Simulation summary

Formula & Case & Theory & Remark & Quadrupole coupling C_Q of ¹⁷O [MHz] \\
\hline
amorphous InGaZnO4 & O atom (bonded to 2 Ga and 1 Zn; 3.85 Å from the defect) at an O vacancy holding one H (charge -1; as H on metal; the missing O was bonded to 1 In, 1 Ga and 1 Zn; nearest metals Zn at 2.0 Å, In at 2.1 Å, Ga at 2.2 Å, Ga at 2.6 Å and Ga at 2.9 Å) & HSE06 on r²SCAN geometries & such values missed their lab check; a learned potential made the glass; it may ionize in a larger cell; metals trap two of the electrons, and in HSE06 such forms are almost never as stable as charge +1 & 5.43 \\